{"compound": "planar-constrained hexagonal h-Al0.75Sc0.25N with 8.33% of the cations replaced by Y", "system": "clamped to the wurtzite phase's (0001) plane at +3% biaxial strain, one quasi-random Al32Sc12Y4N48 cell", "method": "r2SCAN+rVV10", "remark": "the same calculation in HSE06 missed its lab check", "calculated band gap (counting any defect levels) [eV]": 1.87}